DFT results

double perovskite MgLa2GeO6 / LDA / electron effective mass m*: 1.67 m0
Ag2InGaO4 (P-31m) / r2SCAN / electron effective mass m*: 0.32 m0
Mg2Ta2O7 (C2/m), -1% uniaxial strain along [100] / r2SCAN / electron effective mass m*: 1.81 m0
Cu2SiS2Se (Imm2, #44) / r2SCAN / electron effective mass m*: 0.33 m0
C10H6S2 (P-1, #2), under 0.5 GPa pressure / SCC-DFTB+LJ (tight binding) (remark: doubtful) / electron effective mass m*: 5.91 m0
LiNbO3-type MgTiO3 (R3c, #161), uniaxial [1-100] strain of +0.75% / PBEsol (remark: doubtful: two programs disagree under PBEsol) / electron effective mass m*: 1.82 m0
In2CS (I-42d, #122) / MS2 / electron effective mass m*: 0.08 m0
langasite-type Ca3Ga3Si2TaO14 / r2SCAN / electron effective mass m*: 0.72 m0
C28H30O2S2 (P-1, #2), under 4 GPa pressure / rVV10 (remark: doubtful: the cell isn't fully relaxed) / electron effective mass m*: 1.07 m0
C4H4I2ZnN2 (Imma, #74) / rVV10 / electron effective mass m*: 1.42 m0
Zn4S2SeTe (Pm), -1.6% biaxial strain in the (001) plane / HSE06 / electron effective mass m*: 0.19 m0
Sr2Lu2O5 (P4/mmm) / WC / electron effective mass m*: 0.36 m0